DFT results

PBE predicts that the (110) surface of L10 NiCu (P4/mmm) (14.2 Å film) has a calculated band gap of 0.00 eV.
PBE+D3(BJ) predicts that an iron dopant on a molybdenum site (site 2 of 2) in WMo2S6 (Cm, #8) (substituted fraction x = 1/6) has a substitution energy of 3.06 eV.
PBEsol predicts that Sc2InN3 (Pmmm, #47) (remark: doubtful) has a mean electronic relative permittivity of 10.76 and a long-wavelength refractive index (mean over directions) of 3.281.
SCAN gives In3AlGa2P5As (P1, #1) an electron effective mass of 0.10 m_e.